Computed values

* elementary step BNB* + * → BN* + B* on Mo(110): RPBE//rev-vdW-DF2 (remark: not checked against measurements) surface reaction energy ΔE, each adsorbate in its own cell 0.09 eV
* aqueous cleavage of the Si-Cl bond of Si(OSiH3)2(OH)-Cl (a cluster model of SiO2 with leftover Cl) by water, pure water, 3 explicit water molecules added, via the associative pathway: PBE0-D3(BJ)/SMD//B3LYP-D4 (remark: this method missed its lab check) largest free energy barrier at 25 °C measured from the reactants or any preceding minimum 47.3 kJ/mol, common logarithm of the transition-state theory (TST) rate per bond per second in pure water at 25 °C 4.5
* SiHCl adsorbed on Si-terminated CoSi2(111): rev-vdW-DF2 (remark: some starts fell apart, so it may be short-lived) shortest interfacial Si–Co bond, adsorbate Si to surface Co 2.25 angstrom, shortest bond from adsorbate Si to surface Si 2.43 angstrom, d(Si–H) in the adsorbate 1.49 angstrom, d(Si–Cl) in the adsorbate 2.08 angstrom
* GaN (P63mc), I1 stacking fault on (0001), with 10×10²⁰ free electrons per cm³: LDA on r2SCAN geometries (remark: not checked against measurements) planar fault energy 10.9 mJ/m²
* alpha-quartz silica, F<sub>i</sub>–F<sub>i</sub> complex, charge -1, spin 1/2, about C1 symmetry, nucleus: O with 2 Si at 1.66 to 1.85 Å, with the most spin: DD-PBE0 on HSE06 geometries (remark: this charge is never the stable one; HSE06, which gave the structure, may spread the hole too far; the sign means little, as η is near 1) electric quadrupole interaction constant eQV_zz/h of O-17 -10.3 MHz
* Si(111) with one H on each top Si atom, etch step (*Si)3SiH + HBr(g) → (*Si)2SiHBr + *SiH (HBr breaking the Si-Si back bond), 1.15 nm² slab cell: r2SCAN+rVV10 (remark: this method missed its lab check on barriers) activation energy from the adsorbed state 1.55 eV, transition state energy with respect to the separated reactants 1.42 eV, E<sub>b</sub>,rev 1.45 eV, effective activation energy E<sub>a</sub>,eff (largest uphill climb from any state to a later one) 1.55 eV
* ruthenium (P6<sub>3</sub>/mmc), under (10-10)[0001] shear, all other stress components relaxed: DFT-r2SCAN separation of the neighboring ruthenium atoms pulled apart most when sheared to 14% strain 2.927 angstrom, separation of the neighboring ruthenium atoms pulled apart most when sheared to 14.9% strain 2.960 angstrom, separation of the neighboring ruthenium atoms pulled apart most when sheared to 15.8% strain 3.009 angstrom, separation of the neighboring ruthenium atoms pulled apart most when sheared to 17.5% strain 3.124 angstrom
* zirconium monosilicide (Cmcm), vacancy-mediated Si self-diffusion jump, jump vector (-1, 0, 0) in fractional coordinates, jump length 3.77 Å: LAK + a wind-force scattering model (remark: the same calculation in r2SCAN missed its lab check; its sign is often wrong in transition metals) electromigration wind-force coefficient K, Z*<sub>wind</sub> × ρ, with j parallel to the jump vector (negative = force in the direction of electron flow) 62 uOhm cm
* bare W(110), ordered monolayer of the phosphonic acid C6H6F9O3P (R-PO(OH)2 → RPO3H* + ½ H2, R = 1H,1H,2H,2H-perfluorohexyl), 2.83 molecules per nm², 1 per cell: rev-vdW-DF2 (remark: this kind of calculation missed its lab check) monolayer thickness (top atom of the uncoated surface to top atom of the molecules, excluding H) 9.4 angstrom
* fluorinated rutile TiO2(110), with 5.2 terminal F and 5.2 bridging F per nm², etch step *TiF2 + HF(g) → *TiF2-F + H (on 1 O) (HF splitting its H-F bond), at a site where one Ti atom starts bonded to O at 1.86, O at 1.90, O at 1.90, O at 2.02, F at 1.97, F at 1.97 Å, 1.15 nm² cell: RPBE//r2SCAN+rVV10 (remark: not checked against measurements; sensitive to the slab's thickness; the surface is metastable, as it has a lower form) adsorption energy before reaction (negative if bound) 0.05 eV, reaction energy referenced to the separated reactants 1.07 eV
* La,Y-codoped polar orthorhombic (Pca2_1) ZrO<sub>2</sub> with La on 3.12% and Y on 3.12% of the cation sites and compensating vacancies on 1.56% of the O sites, σ = 0, Zr<sub>30</sub>LaYO<sub>63</sub> SQS (one configuration), monodomain, direction 1 = longest axis, direction 3 = +P defined from the fluorite structure: r2SCAN+rVV10 (remark: not checked against measurements) piezoelectric coefficient e<sub>33</sub> -1.72 C/m², piezoelectric coefficient e<sub>31</sub> -1.48 C/m², piezoelectric coefficient e<sub>32</sub> -2.01 C/m², piezoelectric coefficient e<sub>15</sub> -0.23 C/m², piezoelectric coefficient e<sub>24</sub> 0.67 C/m²
* amorphous In-Zn oxide (In:Zn = 1:1), O atom (bonded to 4 In; 3.04 Å from the defect) at an O vacancy (charge +2; the missing O was bonded to 3 In and 2 Zn; nearest metals In at 2.0 Å, In at 2.4 Å, Zn at 2.5 Å, Zn at 2.7 Å and In at 2.7 Å): HSE06 on r2SCAN geometries (remark: such values missed their lab check; a learned potential made the glass) ¹⁷O NMR quadrupolar coupling parameter C_Q 1.90 MHz
* a free-standing (110) film of 8 cation layers cut from polar orthorhombic (Pca21) HfO2, polar axis c, 2×1 cell, bare: r2SCAN+rVV10 (remark: not checked against measurements) d_1,2 (cation layers numbered from the surface, mean of both surfaces) 1.296 angstrom, d_2,3 (cation layers numbered from the surface, mean of both surfaces) 2.208 angstrom, d_3,4 (cation layers numbered from the surface, mean of both surfaces) 1.483 angstrom, d_4,5 (cation layers numbered from the surface, mean of both surfaces) 2.116 angstrom
* non-crystalline In–Ga–Zn oxide with [In]:[Ga]:[Zn] = 5:1:6, In atom (bonded to 5 O and 1 H; to 6 O without the defect; 1.83 Å from the defect) at an O vacancy holding one H (charge -1; as H on metal; the missing O was bonded to 1 In, 1 Ga and 2 Zn; nearest metals Zn at 1.9 Å, Ga at 1.9 Å, In at 2.2 Å, Zn at 2.3 Å and Zn at 3.4 Å): HSE06 on r2SCAN geometries (remark: such values missed their lab check, which had only other elements; a learned potential made the glass; it may ionize in a larger cell; metals trap two of the electrons, and in HSE06 such forms are almost never as stable as charge +1; the sign means little, as η is near 1) quadrupole coupling constant C_Q of ¹¹⁵In -140 MHz
* an isolated pair of neutral Ar and Cu atoms, lowest electronic state found, classical scattering by the repulsive part of the potential, by centre-of-mass energy: scalar-relativistic LDA (remark: not checked against measurements) MTCS at 100 eV 3.11 Å², MTCS at 300 eV 1.84 Å², MTCS at 1000 eV 0.984 Å², MTCS at 3000 eV 0.474 Å²
* the aqueous oxidation of the Ga-P bond of Ga(OH)2(H2O)-PH2 (a cluster model of GaP) by Cl2, 3 further explicit waters, etchant at 1 mol/L, multistep oxidation: r2SCAN-D4/SMD//B3LYP-D4 (remark: this method missed its lab check; in ωB97M-V/SMD it lies below a neighboring minimum, so is no barrier from that side; the vibrations don't confirm a saddle; includes the metal's uptake of water; the metal may hold too few waters) Gibbs energy of the third transition state relative to the separated reactants (Ga-Cl forms and P-Cl breaks, 25 °C) -230.5 kJ/mol